Computed values

amorphous GeSe network, reaction Ge-Se + H2O → Ge-OH + H-Se of one molecule with one Ge-Se bond, single site selected for low ETS, d(Ge–Se) = 2.43 Å, θ(Ge–Se–Ge) = 94°, attacked Ge bonded to 2 Se + 2 Ge, leaving Se to 2 Ge by PBE0-D3(BJ) on r2SCAN+rVV10 geometries (remark: not checked against measurements; a learned potential made the glass) → ΔE(free molecule + empty glass → pre-reaction complex) -0.20 eV